When YRu2P2 (space group I4/mmm) (+3.38% shear strain between [100] and [001]) is calculated with HSEsol, the density of states N(E) averaged over approximately E_F ± 0.2 eV is 0.267 states/eV per atom, the E_strained − E_unstrained is 6.273 meV/atom and the shear stress is 3.921 GPa.
When Mg₂Rh₄GaSi (space group P4/mmm, tetragonal) is calculated with DFT-r2SCAN, the density of states N(E) averaged over approximately E_F ± 0.2 eV is 0.175 states/eV per atom.
We ran optB88-vdW on CaPd3ZnAl (space group P2/m) (on the lattice of CaNi3ZnAl) and found that its density of states N(E) averaged over approximately E_F ± 0.2 eV is 0.376 states/eV per atom.
When PtCu₂Al₃ (space group Cmmm, orthorhombic) is calculated with DFT-HSE06, the density of states N(E) averaged over approximately E_F ± 0.2 eV is 0.210 states/eV per atom.